According to HSE06 on r²SCAN geometries, an O atom (bonded to 2 Ga and 1 Zn; 2.73 Å from the defect) at interstitial H (charge -1; as H on metal; nearest metals Ga at 1.5 Å, Ga at 2.5 Å, Ga at 2.6 Å, Zn at 3.2 Å and Ga at 3.4 Å) in low-density amorphous InGaZnO4 (5.53 g/cm³) (remark: such values missed their lab check; a learned potential made the glass; usually not the lowest form at this charge; includes a lasting rearrangement of the glass) has an electric quadrupole coupling constant C_Q of the O-17 nucleus of 5.46 MHz.